Relaxed structures from a DFT study of these cases:
- bis(ethylcyclopentadienyl)ruthenium adsorbed on a full inhibitor layer of 1,2-ethanedithiol (bound by ethanedithiol + NH2* → C2H5S2* + NH3; 3.4 per nm²) on amorphous Si3N4 with 4.3 NH2 and 4.3 NH per nm²
- the reaction [C2H4S2]H* + Ru(EtCp)2 → [C2H4S2]Ru(EtCp)* + EtCpH (Ru(EtCp)2 = bis(ethylcyclopentadienyl)ruthenium) at a full inhibitor layer of 1,2-ethanedithiol (bound by ethanedithiol + NH2* → C2H5S2* + NH3; 3.4 per nm²) on amorphous Si3N4 with 4.3 NH2 and 4.3 NH per nm²
- the reaction N-H* + Ru(EtCp)2 → N-Ru(EtCp)* + EtCpH (Ru(EtCp)2 = bis(ethylcyclopentadienyl)ruthenium) at a full inhibitor layer of 1,2-ethanedithiol (bound by ethanedithiol + NH2* → C2H5S2* + NH3; 3.4 per nm²) on amorphous Si3N4 with 4.3 NH2 and 4.3 NH per nm²
- bis(ethylcyclopentadienyl)ruthenium adsorbed on a full inhibitor layer of 1,2-ethanedithiol (bound by ethanedithiol + NH2* → C2H5S2* + NH3; 3.4 per nm²), less one molecule per cell, on amorphous Si3N4 with 4.3 NH2 and 4.3 NH per nm²
- the reaction [C2H4S2]H* + Ru(EtCp)2 → [C2H4S2]Ru(EtCp)* + EtCpH (Ru(EtCp)2 = bis(ethylcyclopentadienyl)ruthenium) at a full inhibitor layer of 1,2-ethanedithiol (bound by ethanedithiol + NH2* → C2H5S2* + NH3; 3.4 per nm²), less one molecule per cell, on amorphous Si3N4 with 4.3 NH2 and 4.3 NH per nm²
- the reaction N-H* + Ru(EtCp)2 → N-Ru(EtCp)* + EtCpH (Ru(EtCp)2 = bis(ethylcyclopentadienyl)ruthenium) at a full inhibitor layer of 1,2-ethanedithiol (bound by ethanedithiol + NH2* → C2H5S2* + NH3; 3.4 per nm²), less one molecule per cell, on amorphous Si3N4 with 4.3 NH2 and 4.3 NH per nm²

They can include metastable forms and reference structures, such as a clean host or a free molecule. Learned potentials proposed many of the starting structures, and made any amorphous part.

A slab (C20H55N43RuS6Si31), relaxed in r2SCAN+rVV10 with the first 39 atoms held:
156
Lattice="10.7284 0 0 0.5929 10.8538 0 0 0 30" pbc="T T F"
H 2.188 4.547 6
H 5.754 2.33 6.18
H 10.494 4.261 6.169
H 3.997 7.335 6.398
H 6.981 8.052 6.417
H 3.483 2.948 6.589
H 6.258 10.457 6.727
H 5.228 4.859 6.786
Si 1.007 4.577 6.898
H 1.956 8.568 7.009
H 10.335 1.802 7.178
N 3.734 6.919 7.282
Si 5.192 1.868 7.478
N 3.711 2.662 7.536
N 8.811 6.255 7.483
H 2.967 10.382 7.474
N 5.474 0.144 7.553
H 8.732 0.884 7.606
H 11.187 8.916 7.608
N 0.959 6.191 7.706
Si 7.428 7.49 7.714
N 8.138 0.096 7.828
Si 4.791 5.75 7.882
Si 2.231 7.385 7.867
N 10.335 8.554 8.019
N 1.193 3.546 8.275
Si 10.277 6.88 8.401
N 3.258 10.443 8.433
Si 10.619 2.415 8.501
N 6.178 6.616 8.522
Si 6.697 0.455 8.707
N 6.376 2.136 8.839
Si 2.889 3.427 8.774
Si 9.291 9.658 8.783
Si 8.696 4.95 8.914
N 7.897 8.588 8.904
N 9.094 3.269 8.985
N 3.942 4.813 9.137
N 2.371 7.853 9.543
Si 2.261 0.797 9.614
N 0.54 1.138 9.555
Si 3.486 9.259 9.628
Si 7.5 3.026 9.845
N 9.797 5.961 9.781
N 7.277 4.74 9.898
N 3.064 2.269 10.011
N 4.982 8.629 10.002
Si 6.638 8.925 10.036
Si 6.423 6.197 10.215
N 7.102 10.536 10.342
N 9.645 10.532 10.312
Si 3.924 5.087 10.827
N 3.43 10.561 10.799
Si 10.525 0.278 10.894
Si 1.974 7.061 11.098
N 7.023 7.598 11.104
N 5.012 6.28 11.236
N 2.301 5.335 11.291
Si 10.038 5.759 11.44
N 7.797 2.456 11.465
Si 8.425 10.349 11.509
Si 3.645 2.452 11.64
N 4.627 3.79 11.612
Si 4.717 7.937 11.616
N 0.963 9.7 11.62
N 11.111 7.067 11.713
N 10.518 4.127 11.819
N 3.047 7.99 12.129
Si 4.378 10.707 12.246
N 4.731 1.272 12.259
N 10.489 1.372 12.261
Si 9.434 2.775 12.293
N 8.973 8.865 12.345
Si 1.433 4.258 12.393
Si 10.649 8.571 12.408
H 5.126 3.994 12.477
N 8.748 6.048 12.523
Si 7.924 7.523 12.536
Si 6.454 1.778 12.563
N 2.207 2.707 12.618
N 5.27 9.284 12.581
Si 2.145 9.342 12.828
N 7.374 0.38 12.902
H 8.517 5.319 13.188
Si 1.257 1.367 13.251
N 2.937 10.815 13.294
H 5.731 9.202 13.481
H 7.83 10.673 13.733
N 6.223 2.915 13.802
N 9.071 3.21 13.925
N 0.893 8.713 13.869
H 6.984 3.495 14.126
H 4.281 5.565 14.207
H 9.838 3.693 14.389
S 1.235 5.168 14.356
S 6.875 7.501 14.418
H 1.071 7.845 14.369
H 8.73 2.476 14.535
H 5.502 2.827 14.503
H 3.532 1.447 14.89
H 2.957 3.597 14.909
H 9.148 6.903 15.066
H 9.121 9.42 15.071
C 3.891 5.514 15.23
S 0.675 1.58 15.316
C 2.7 4.58 15.295
H 3.606 6.536 15.499
C 8.334 7.456 15.54
H 4.839 9.841 15.482
H 2.507 10.426 15.753
C 3.383 1.148 15.926
C 8.772 8.856 15.936
C 1.985 0.589 16.136
S 5.279 4.903 16.234
H 11.111 8.984 16.22
H 2.36 4.453 16.326
S 5.276 10.789 16.333
H 8.001 6.875 16.403
H 7.947 9.408 16.391
H 3.577 2.017 16.555
H 7.909 4.458 16.939
H 4.85 7.691 16.897
H 5.834 2.611 17.09
S 10.142 8.835 17.146
H 1.717 0.579 17.195
H 8.69 2.169 17.582
H 10.011 3.33 17.619
H 2.46 6.576 17.56
C 4.548 7.374 17.883
C 8.066 4.215 17.997
C 9.065 3.059 18.091
H 7.131 8.175 18.129
C 5.911 2.687 18.173
C 3.295 6.746 18.221
H 8.477 5.114 18.469
H 6.323 1.738 18.556
C 6.748 3.881 18.61
Ru 4.908 5.293 18.602
H 3.683 2.568 18.74
C 4.626 3.086 18.861
C 5.361 7.465 19.034
H 9.262 2.789 19.132
C 6.704 8.109 19.132
H 5.954 10.143 19.19
C 3.336 6.452 19.607
H 7.381 7.477 19.716
C 6.63 9.504 19.758
H 7.617 9.971 19.769
C 6.305 4.266 19.894
C 4.971 3.76 20.066
C 4.613 6.867 20.103
H 2.546 5.989 20.179
H 6.853 4.873 20.602
H 6.265 9.451 20.786
H 4.356 3.881 20.946
H 4.957 6.763 21.122

A slab (C13H45N43RuS6Si31), relaxed in r2SCAN+rVV10 with the first 39 atoms held:
139
Lattice="10.7284 0 0 0.5929 10.8538 0 0 0 30" pbc="T T F"
H 2.188 4.547 6
H 5.754 2.33 6.18
H 10.494 4.261 6.169
H 3.997 7.335 6.398
H 6.981 8.052 6.417
H 3.483 2.948 6.589
H 6.258 10.457 6.727
H 5.228 4.859 6.786
Si 1.007 4.577 6.898
H 1.956 8.568 7.009
H 10.335 1.802 7.178
N 3.734 6.919 7.282
Si 5.192 1.868 7.478
N 3.711 2.662 7.536
N 8.811 6.255 7.483
H 2.967 10.382 7.474
N 5.474 0.144 7.553
H 8.732 0.884 7.606
H 11.187 8.916 7.608
N 0.959 6.191 7.706
Si 7.428 7.49 7.714
N 8.138 0.096 7.828
Si 4.791 5.75 7.882
Si 2.231 7.385 7.867
N 10.335 8.554 8.019
N 1.193 3.546 8.275
Si 10.277 6.88 8.401
N 3.258 10.443 8.433
Si 10.619 2.415 8.501
N 6.178 6.616 8.522
Si 6.697 0.455 8.707
N 6.376 2.136 8.839
Si 2.889 3.427 8.774
Si 9.291 9.658 8.783
Si 8.696 4.95 8.914
N 7.897 8.588 8.904
N 9.094 3.269 8.985
N 3.942 4.813 9.137
N 2.371 7.853 9.543
Si 2.261 0.797 9.614
N 0.54 1.137 9.555
Si 3.487 9.259 9.629
Si 7.5 3.026 9.844
N 9.797 5.961 9.781
N 7.277 4.74 9.897
N 3.061 2.27 10.013
N 4.983 8.63 10.004
Si 6.64 8.923 10.038
Si 6.424 6.198 10.216
N 7.102 10.535 10.342
N 9.644 10.53 10.313
Si 3.926 5.087 10.826
N 3.428 10.56 10.8
Si 10.524 0.277 10.894
Si 1.973 7.062 11.098
N 7.027 7.596 11.105
N 5.012 6.281 11.237
N 2.302 5.335 11.287
Si 10.037 5.76 11.44
N 7.794 2.458 11.464
Si 8.424 10.347 11.511
Si 3.645 2.453 11.641
N 4.628 3.79 11.612
Si 4.714 7.938 11.616
N 0.964 9.7 11.618
N 11.11 7.067 11.712
N 10.517 4.126 11.814
N 3.045 7.989 12.131
Si 4.379 10.707 12.247
N 4.732 1.272 12.257
N 10.491 1.373 12.258
Si 9.434 2.775 12.291
N 8.97 8.864 12.35
Si 1.433 4.257 12.384
Si 10.648 8.572 12.408
H 5.123 3.991 12.48
N 8.749 6.047 12.526
Si 7.922 7.519 12.542
Si 6.455 1.779 12.56
N 2.209 2.71 12.621
N 5.272 9.283 12.582
Si 2.144 9.345 12.828
N 7.376 0.382 12.902
H 8.519 5.318 13.192
Si 1.257 1.369 13.256
N 2.94 10.817 13.296
H 5.695 9.184 13.499
H 7.839 10.677 13.735
N 6.212 2.912 13.806
N 9.068 3.208 13.921
N 0.89 8.723 13.867
H 6.985 3.466 14.148
H 4.289 5.488 14.158
S 1.223 5.188 14.336
H 9.826 3.705 14.384
S 6.872 7.489 14.429
H 1.06 7.868 14.389
H 8.744 2.469 14.534
H 5.528 2.743 14.529
H 3.539 1.438 15.009
H 2.884 3.594 14.987
H 9.145 9.431 14.993
H 9.136 6.921 15.134
C 3.883 5.503 15.173
S 0.66 1.582 15.315
C 2.664 4.612 15.301
H 3.661 6.537 15.439
C 8.323 7.51 15.565
H 4.876 9.841 15.583
H 2.472 10.411 15.727
C 8.767 8.928 15.883
C 3.335 1.122 16.032
C 1.93 0.557 16.153
H 11.094 9.094 16.213
H 2.325 4.577 16.338
S 5.179 4.885 16.315
H 7.937 9.513 16.282
H 7.975 6.991 16.462
S 5.208 10.765 16.504
H 3.489 1.98 16.689
S 10.108 8.962 17.121
H 1.613 0.507 17.197
H 4.153 8.219 17.848
H 6.829 8.707 18.011
Ru 5.288 5.678 18.359
C 4.417 7.539 18.645
H 2.572 6.276 18.936
C 6.831 8.446 19.073
C 3.587 6.514 19.22
C 5.687 7.528 19.338
H 7.774 7.927 19.272
H 5.828 10.266 19.688
H 7.593 10.381 19.688
C 6.75 9.725 19.908
C 4.341 5.888 20.277
C 5.607 6.53 20.359
H 4.005 5.065 20.888
H 6.416 6.252 21.018
H 6.762 9.494 20.975
